Computed values

r2SCAN+rVV10 shifted to the HSE06 gap gives BaCr2Se4 (space group #59) a refractive index n (λ → ∞) of 2.81, an electronic part of the relative permittivity (εel) of 7.87, a 589 nm refractive index of 3.52, an optical anisotropy Δn in the long-wavelength limit of 0.178, a Δn at 589 nm of 0.504 and a direct absorption onset at α = 1 μm⁻¹ of 1.96 eV.
r2SCAN meta-GGA predicts that the 119Sn Mössbauer spectrum of Ba2Ir2Sn2N (space group C2/m) has a Sn isomer shift δ (vs. CaSnO3 or SnO2) of 1.87 mm/s, a quadrupole splitting (QS) at the Sn site of 1.23 mm/s, a Vzz at the Sn nucleus of -13.4 ×10²¹ V/m² and an asymmetry parameter of the electric field gradient at Sn of 0.83.
r2SCAN+rVV10 gives CsYMgS3 (space group Cmcm) a Vzz at the Cs nucleus of 6.72 ×10²¹ V/m², an asymmetry parameter of the electric field gradient at Cs of 0.07, an unsigned quadrupole coupling constant (QCC) of Cs of 0.558 MHz, a highest NQR transition frequency for Cs of 0.119 MHz, a Vzz at the Y nucleus of 4.73 ×10²¹ V/m² and an asymmetry parameter of the electric field gradient at Y of 0.57.
r2SCAN meta-GGA gives SrFeGaP (space group #129) a magnetic moment of 0.0 Bohr magnetons per atom.
r2SCAN meta-GGA predicts that NbWMo4 (space group #12) has an elastic stiffness constant C46 of 0.5 GPa.
r2SCAN meta-GGA gives BaRu2B2 (space group #139) a volume-normalized absorption cross section of a small nanosphere in water (400–700 nm) of 14 μm²/μm³ and a volume-normalized absorption cross section of a small nanosphere in water (700–1350 nm) of 6.3 μm²/μm³.
r2SCAN meta-GGA predicts that NiPd3Zn4 (space group I4/mmm) has a heat of formation of -0.5 eV per atom.
r2SCAN meta-GGA predicts that LaMn2Si3 (space group #63) has a Vzz at the La nucleus of -10.3 ×10²¹ V/m², an asymmetry parameter of the electric field gradient at La of 0.59, an unsigned quadrupole coupling constant (QCC) of La of 51.3 MHz, a highest NQR transition frequency for La of 10.6 MHz, a Vzz at the Mn nucleus of -4.26 ×10²¹ V/m² and an asymmetry parameter of the electric field gradient at Mn of 0.45.
r2SCAN meta-GGA predicts that Ag6ZnF8 (space group R-3) has an electron effective mass in the ab plane of 0.48 m_0 and an electron effective mass along c of 0.53 m_0.
r2SCAN meta-GGA predicts that RbPd2F5 (space group #74) has a Vzz at the Rb nucleus of -3.37 ×10²¹ V/m², an asymmetry parameter of the electric field gradient at Rb of 0.75, an unsigned quadrupole coupling constant (QCC) of Rb of 10.9 MHz and a highest NQR transition frequency for Rb of 5.92 MHz.
r2SCAN meta-GGA gives NdTmS3 (space group P21/m) (remark: 4f levels left out) an energy above the hull (EAH) of 8 meV atom⁻¹ and a calculated density of 5.99 g/cm^3.
r2SCAN meta-GGA predicts that Sr5InAl8 (space group #166) has an optical reflectivity R at 450 nm of 59 %, an optical reflectivity R at 550 nm of 57 %, an optical reflectivity R at 633 nm of 53 % and an optical reflectivity R at 650 nm of 53 %.
r2SCAN+rVV10 gives ordered Hg1.5Cd1.5SbBr3 (space group #164) a Hg 5d orbital occupancy per atom of 9.9, an occupied Hg 5d band center relative to the valence band maximum of -5.88 eV, a Cd 4d orbital occupancy per atom of 10, an occupied Cd 4d band center relative to the valence band maximum of -7.97 eV, a Sb 5s orbital occupancy per atom of 1.8 and an occupied Sb 5s band center relative to the valence band maximum of -8.46 eV.
r2SCAN meta-GGA predicts that La2CoB10 (space group #55) has a heat of formation of -0.6 eV per atom.
r2SCAN+rVV10 predicts that C16H14N4NiO6S4 (space group #2) has a hole effective mass at 4° from the a axis of 7.0 m_0.
r2SCAN meta-GGA gives La2MnIr4Si3 (space group #115) a magnetic moment of 0.0 Bohr magnetons per atom.